Simulation summary

Task: estimate the ωB97M(2)//PBE0-D3(BJ) result for the gas-phase reaction Ba(OEt)2 → Ba(OH)(OEt) + C2H4 (remark: not checked against measurements).
Answer: ΔH(298 K) of reaction 57.5 kJ mol⁻¹

Task: estimate the PW6B95-D3(BJ)//ωB97X-D3(BJ) result for the gas-phase silylation BBr3 + Si2H6 → BBr2SiH3 + SiH3Br (remark: not checked against measurements).
Answer: molar reaction enthalpy ΔrH at T = 298 K -6.9 kJ mol⁻¹

Task: estimate the PBE0-D3(BJ)//ωB97X-D3(BJ) result for the insertion reaction Al(CH3)3 + SiCl2 → Al(SiCl2CH3)(CH3)2 in the gas phase.
Answer: molar reaction enthalpy ΔrH at T = 298 K -171.8 kJ mol⁻¹

Task: estimate the PBE0-D3(BJ) result for the gas-phase reaction ZnCl(NiPr2) → ZnHCl + iPrN=CMe2 (remark: not checked against measurements).
Answer: ΔH(298 K) of reaction 87.7 kJ mol⁻¹ and reaction entropy ΔSr (298 K, 1 bar) 161 J/(mol K)

Q: What does ωB97M-V//PBE0-D3(BJ) in PySCF give for the gas-phase reaction VEt4 + NH3 → VEt3(NH2) + C2H6 (remark: not checked against measurements)?
A: The ΔH(298 K) of reaction is -108.7 kJ mol⁻¹.

Q: What does CCSD(T)//ωB97X-D3(BJ) give for the ligand redistribution RuF5(g) + Al(CH3)3(g) → Ru(CH3)F4(g) + Al(CH3)2F(g) (remark: not checked against measurements)?
A: The molar reaction enthalpy ΔrH at T = 298 K is -319.4 kJ mol⁻¹.

Task: estimate the rev-vdW-DF2//PBE0-D3(BJ) result for the gas-phase reaction Al(CH3CH(CH2)CH3)2I → AlH(CH3CH(CH2)CH3)I + CH3C(CH2)CH3 (remark: the same calculation in ωB97M-V missed its lab check).
Answer: enthalpy change for the reaction at 298 K 100.0 kJ mol⁻¹

Q: What does PBE0-D3(BJ)//ωB97X-D3(BJ) give for the gas-phase ligand exchange Al(N(CH3)2)3 + Al(CH3)3 → Al(N(CH3)2)2(CH3) + Al(N(CH3)2)(CH3)2 (remark: not checked against measurements)?
A: The molar reaction enthalpy ΔrH at T = 298 K is -18.5 kJ mol⁻¹.

Q: What does PW6B95-D3(BJ)//ωB97X-D3(BJ) give for the ligand redistribution MoO2Br2(g) + SiCl4(g) → MoO2BrCl(g) + SiBrCl3(g) (remark: not checked against measurements)?
A: The molar reaction enthalpy ΔrH at T = 298 K is 12.2 kJ mol⁻¹.

Task: estimate the PBE0-D3(BJ) result for the gas-phase reaction InMe2Cl + H2O → InMe2(OH) + HCl (remark: not checked against measurements).
Answer: ΔH(298 K) of reaction 98.2 kJ mol⁻¹ and reaction entropy ΔSr (298 K, 1 bar) 1 J/(mol K)

Q: What does ωB97M(2)//PBE0-D3(BJ) give for the gas-phase reaction InCl3 + H2S → InCl2(SH) + HCl (remark: not checked against measurements)?
A: The ΔH(298 K) of reaction is 15.2 kJ mol⁻¹.

Task: estimate the r2SCAN-D4//PBE0-D3(BJ) result for the gas-phase reaction WO2I2 → WO2I + I (remark: not checked against measurements).
Answer: enthalpy change for the reaction at 298 K 315.9 kJ mol⁻¹

Task: estimate the r2SCAN-D4//ωB97X-D3(BJ) result for the gas-phase reaction HfCl4 + Si(NH2)(OSiH3)3 → Hf(NH2)Cl3 + SiCl(OSiH3)3 (second reactant: a molecular model of an amino group on oxide; surface modeled: silicon oxynitride) (remark: not checked against measurements; the pair has a much lower bound form, so the molecule may stay on the site instead).
Answer: molar reaction enthalpy ΔrH at T = 298 K 46.8 kJ mol⁻¹

Q: What does r2SCAN-D4//PBE0-D3(BJ) give for the gas-phase reaction SiH3(NEt2) + NH3 → SiH3(NH2) + HNEt2 (remark: not checked against measurements)?
A: The ΔH(298 K) of reaction is -4.6 kJ mol⁻¹.

Task: estimate the CCSD(T)//PBE0-D3(BJ) result for the gas-phase reaction Sr(OiPr)2 → Sr(OH)(OiPr) + propene (remark: not checked against measurements).
Answer: ΔH(298 K) of reaction 60.3 kJ mol⁻¹

Q: What does r2SCAN-D4//PBE0-D3(BJ) give for the gas-phase reaction Al(CH3CH(CH2)CH3)2Cl → Al(CH3CH(CH2)CH3)(CH3CHCH2)Cl + CH3 (remark: not checked against measurements)?
A: The enthalpy change for the reaction at 298 K is 284.7 kJ mol⁻¹.

Q: What does ωB97M(2)//PBE0-D3(BJ) give for the gas-phase reaction SiCl3OH → SiCl3O + H (remark: not checked against measurements)?
A: The enthalpy change for the reaction at 298 K is 514.7 kJ mol⁻¹.

Q: What does PBE0-D3(BJ) give for the gas-phase reaction TeF2 + H2O → TeF(OH) + HF (remark: not checked against measurements)?
A: The ΔH(298 K) of reaction is 2.0 kJ mol⁻¹ and the reaction entropy ΔSr (298 K, 1 bar) is 0 J/(mol K).

Q: What does PBE0-D3(BJ)//ωB97X-D3(BJ) give for TaCl5 + Si2H6 → Ta(SiH3)Cl4 + SiH3Cl (silylation, gas phase) (remark: not checked against measurements)?
A: The molar reaction enthalpy ΔrH at T = 298 K is 34.2 kJ mol⁻¹.

Q: What does CCSD(T)//PBE0-D3(BJ) give for the gas-phase reaction MoHCl3(NCMe)2 → MoCl2(NCMe)2 + HCl (NCMe: acetonitrile) (remark: not checked against measurements)?
A: The ΔH(298 K) of reaction is 87.7 kJ mol⁻¹.

Q: What does CCSD(T)//PBE0-D3(BJ) give for the gas-phase reaction TiCp2Me2 + H2O → TiCpMe2(OH) + CpH (remark: not checked against measurements)?
A: The ΔH(298 K) of reaction is 21.6 kJ mol⁻¹.

Task: estimate the PBE0-D3(BJ) result for the gas-phase reaction Mo(NtBu)2Et2 → Mo(NtBu)2HEt + C2H4 (remark: not checked against measurements).
Answer: ΔH(298 K) of reaction 122.9 kJ mol⁻¹ and reaction entropy ΔSr (298 K, 1 bar) 152 J/(mol K)

Task: estimate the RPBE//PBE0-D3(BJ) result for the gas-phase reaction SiI3N(CH3)2 → SiI3NCH3 + CH3 (remark: not checked against measurements; a structure keeps a stray imaginary mode).
Answer: enthalpy change for the reaction at 298 K 293.5 kJ mol⁻¹

Task: estimate the r2SCAN-D4//PBE0-D3(BJ) result for the gas-phase reaction ZnCl(OEt) → ZnCl(OH) + C2H4 (remark: not checked against measurements).
Answer: ΔH(298 K) of reaction 58.2 kJ mol⁻¹